Computed values

According to r2SCAN+U shifted to the HSE06 gap, Mn3O14Sb3Y2 [C2/m] has a 589 nm index of refraction with vibration direction nearly normal to (001) of 1.94, a n(589 nm) at 9° from the a axis of 2.00 and a refractive index nb at 589 nm of 2.01.
According to r2SCAN+U shifted to the HSE06 gap, chromic sulphate (Cr2(SO4)3) [P21/c] has a 589 nm index of refraction with vibration direction nearly normal to (001) of 1.77, a n(589 nm) at 10° from the a axis of 1.78 and a refractive index nb at 589 nm of 1.78.
At the r2SCAN shifted to the HSE06 gap level, Ac2O6Os [P21/c] shows a n(589 nm) at 16° from the a axis of 2.26, a refractive index nb at 589 nm of 2.31 and a 589 nm refractive index for polarization 48° off the c-axis of 2.62.
At the r2SCAN shifted to the HSE06 gap level, Cu3Er2KSe5 [Cmcm] shows a real part of the refractive index for E ∥ a at 589 nm of 2.97, a refractive index nb at 589 nm of 2.97 and a refractive index for 589 nm light polarised parallel to the c-axis of 3.17.
At the r2SCAN shifted to the HSE06 gap level, CaMgSe2 [R3m] shows a refractive index for 589 nm light polarised normal to the c axis of 2.48 and a refractive index for 589 nm light polarised parallel to the c-axis of 2.56.
According to r2SCAN+U shifted to the HSE06 gap, F6K2V [C2/m] has a 589 nm refractive index for polarization 27° off the c-axis of 1.53, a n(589 nm) at 27° from the a axis of 1.56 and a refractive index nb at 589 nm of 1.56.
At the r2SCAN+rVV10 shifted to the HSE06 gap level, LaTb2Te6Tl3 [C2/m] shows a refractive index nb at 589 nm of 3.38, a n(589 nm) at 5° from the a axis of 3.39 and a 589 nm index of refraction with vibration direction nearly normal to (001) of 3.42.
According to r2SCAN+rVV10 shifted to the HSE06 gap, C16H28Cl6MnN4 [P-1] has a 589 nm refractive index for polarization 34° off the c-axis of 1.62, a n(589 nm) at 32° from the a axis of 1.78 and a 589 nm refractive index for polarization 59° off the c-axis of 1.80.
According to r2SCAN shifted to the HSE06 gap, CaYF5 [C2/c] has a n(589 nm) at 40° from the a axis of 1.51, a refractive index nb at 589 nm of 1.54 and a 589 nm refractive index for polarization 44° off the c-axis of 1.54.
At the r2SCAN+U shifted to the HSE06 gap level, CsF6NiTl [Imma] shows a real part of the refractive index for E ∥ a at 589 nm of 1.61, a refractive index nb at 589 nm of 1.57 and a refractive index for 589 nm light polarised parallel to the c-axis of 1.59.
At the r2SCAN+rVV10 shifted to the HSE06 gap level, C10H10FeN12O2 [P21/c] shows a 589 nm refractive index for polarization 49° off the c-axis of 1.59, a n(589 nm) at 30° from the a axis of 2.15 and a refractive index nb at 589 nm of 2.27.
At the r2SCAN shifted to the HSE06 gap+SOC level, BiCaHNa2 [P4/mmm] shows a refractive index for 589 nm light polarised normal to the c axis of 3.54 and a refractive index for 589 nm light polarised parallel to the c-axis of 3.27.
At the r2SCAN+U shifted to the HSE06 gap level, LiO4ScV [Imma] shows a real part of the refractive index for E ∥ a at 589 nm of 2.08, a refractive index nb at 589 nm of 2.01 and a refractive index for 589 nm light polarised parallel to the c-axis of 2.19.
According to r2SCAN+U shifted to the HSE06 gap, BaCu4O17P4V [P4212] has a refractive index for 589 nm light polarised normal to the c axis of 1.86 and a refractive index for 589 nm light polarised parallel to the c-axis of 1.85.
At the r2SCAN+U shifted to the HSE06 gap level, MgNiMoO(PO4)2 [Pnma] shows a real part of the refractive index for E ∥ a at 589 nm of 1.90, a refractive index nb at 589 nm of 1.92 and a refractive index for 589 nm light polarised parallel to the c-axis of 1.94.
At the r2SCAN+rVV10 shifted to the HSE06 gap level, Br5IRb2Ti [I4mm] shows a refractive index for 589 nm light polarised normal to the c axis of 2.39 and a refractive index for 589 nm light polarised parallel to the c-axis of 2.53.
According to r2SCAN+U shifted to the HSE06 gap, MgO8P2V2 [C2/c] has a n(589 nm) at 11° from the a axis of 1.74, a refractive index nb at 589 nm of 1.75 and a 589 nm refractive index for polarization 38° off the c-axis of 1.75.
At the r2SCAN shifted to the HSE06 gap level, HfO6PtSr2 [C2/m] shows a refractive index nb at 589 nm of 2.19, a n(589 nm) at 52° from the a axis of 2.20 and a 589 nm refractive index for polarization 17° off the c-axis of 2.21.
At the r2SCAN shifted to the HSE06 gap level, Dy2Te4O11 [C2/c] shows a 589 nm refractive index for polarization 46° off the c-axis of 2.00, a refractive index nb at 589 nm of 2.15 and a n(589 nm) at 30° from the a axis of 2.26.
At the r2SCAN+rVV10 shifted to the HSE06 gap level, AgBr6Pu [C2/m] shows a 589 nm refractive index for polarization 55° off the c-axis of 0.87, a n(589 nm) at 31° from the a axis of 2.58 and a refractive index nb at 589 nm of 2.79.